First-principles data

Within DFT-r2SCAN, InAs (space group F-43m) doped with 5.6×10²⁰ cm⁻³ Zr occupying 3.12% of the In sublattice (periodic array of neutral dopants, at the undoped r2SCAN+rVV10 lattice, site symmetry 222, no spin-orbit coupling) (remark: not checked against measurements; another form is close in energy, and other methods may prefer it; dopant states pin the Fermi level, so the carrier count is an estimate) is found to have a mean energy of the lowest majority-spin Zr d level in the conduction band (above the valence band edge) of 1.11 eV, a bottom of the lowest majority-spin Zr d level in the conduction band (above the valence band edge) of 1.07 eV, a top of the lowest majority-spin Zr d level in the conduction band (above the valence band edge) of 1.18 eV, a filling of the lowest majority-spin Zr d level in the conduction band of 92 % and a share on Zr of the lowest majority-spin Zr d level in the conduction band of 65 %.